- MgMnAu$_5$Zn$_3$ in P6$_3$mc: r2SCAN meta-GGA formation energy -0.32 eV/atom
- Tl$_3$AsS$_3$ in R3m: r²SCAN+rVV10 density 7.05 g/cm³, energy above competing phases -26 meV/atom, cohesive energy 3.16 eV/atom; vs observed: density 7.1 g/cm³ (ellisite, synthetic)
- CeAc2O4S in R-3m, ion: O, by: vacancy, directions: 1: r²SCAN+U (on a learned potential's structures, which DFT didn't relax again where its forces were small, with any size correction from that potential's own relaxations) migration barrier for O by vacancies 0.21 eV
- Pt(100)|MgO|NiO|MgO at +2% strain: our DFT code (r²SCAN) work function 3.28 eV, ordering energy 128 meV, film's stress -4.92 N/m, work of separation 1.03 J/m²
- BaAl$_4$ in I4/mmm, (101) slab: r2SCAN meta-GGA work function 2.42 eV
- BiBO$_3$ in R-3c: HSE06 hybrid DFT theoretical band gap 3.73 eV
- In$_2$HfI$_6$ in P2$_1$/c, hydrogen in an interstitial position: r²SCAN+rVV10, against HSE06's band edges defect's donor level, below the conduction-band bottom 1.33 eV, interstitial hydrogen's acceptor level above the valence-band top 0.89 eV, defect's deepest level, from the nearer band edge 0.89 eV
- ScV2Al20 in Fd-3m: r2SCAN meta-GGA formation energy -0.18 eV/atom
- defect chalcopyrite HgGa2Se4 in I-4: r2SCAN meta-GGA formation energy -0.61 eV/atom
- K2CN2 in C2/m, face: (0 0 1): r2SCAN meta-GGA mean surface energy of the equilibrium shape 0.28 J/m², share of the equilibrium shape on its main form of face 34 %, flatness of the equilibrium shape 1, elongation of the equilibrium shape 1.23, sphericity of the equilibrium shape 0.82, formation energy of a 5 nm particle -0.553 eV per atom
- CuNbF6 in P312: r2SCAN meta-GGA volume 13.3 Å³/atom
- beryllium-doped BP with a dopant concentration of 10^20.35 cm⁻³, annealed at 700 °C after growth at 1100 °C, an anion share of 0.5 and a hydrogen partial pressure of 10^−1 bar: VASP (PBEsol with hybrid band edges) log10 of the holes per cm³ 20.00, log10 of the solubility per cm³ 18.90, supersaturation 0.663 eV
- Pb$_2$TeO$_5$ in C2/c: r2SCAN meta-GGA formation energy -1.25 eV/atom
- BiAsO$_4$ in I4$_1$/amd: r²SCAN+D4 net magnetic moment 0.00 μB/atom
- BaSc$_2$Ga$_2$ in I4/mmm, (001) slab: DFT (PBE) surface energy 0.66 J/m2
- face-centered cubic Th, (110) slab: DFT (PBE) surface energy 1.26 J/m2